DFT results

Q: What does transition-state theory on optB88-vdW//r2SCAN+rVV10 (no better than guessing on published processes) give for the initial uptake of bis(ethylcyclopentadienyl)ruthenium after the inhibitor bis(dimethylamino)dimethylsilane (100 Pa; a layer with a one-molecule gap in each cell wherever it stays) on Ru(0001) (bare) versus the hydroxylated monoclinic ZrO₂(1̄11) surface (4.5 bridging OH groups per nm²) (precursor gas at 10 Pa) (remark: r2SCAN+rVV10 missed its lab check on sticking probabilities; first steps on ideal surfaces, not a film's selectivity; this approach missed its lab check on selectivity; uptake on Ru(0001) may be too high; uptake on ZrO2 may be too low)?
A: The decadic logarithm of the uptake rate ratio r(Ru(0001))/r(ZrO₂) at 250 °C is 17.8.